Computed values

- AlMe2Cl adsorbed on Si(100)-(2×1), with one NH2 and one H on each dimer, and every NH2 on the same side of the row, 0.85 intact molecules per nm²: ωB97M-V//r2SCAN+rVV10 (remark: not checked against measurements) adsorption energy (against half a free [AlMe2Cl]2 molecule) -0.98 eV